Calculated properties

Ge3Sb2O9 in P63/m, self-trapped hole by r2SCAN+rVV10 → trapping energy 0.10 eV, Et − Ev 0.77 eV, lattice distortion energy 0.67 eV
K2Na4Be2O5 (potassium sodium beryllium oxide) in No. 136, self-trapped electron polaron by r2SCAN (remark: no self-trapped carrier was found) → trapping energy 0.00 eV
Cd5OS4 in No. 119, self-localized hole by r2SCAN (remark: no self-trapped carrier was found) → trapping energy 0.00 eV
Y2Mo3O12 (yttrium molybdenum oxide) in No. 113, self-localized hole by r2SCAN → trapping energy 0.69 eV, Et − Ev 1.63 eV, lattice distortion energy 0.94 eV, activation energy for hopping 0.05 eV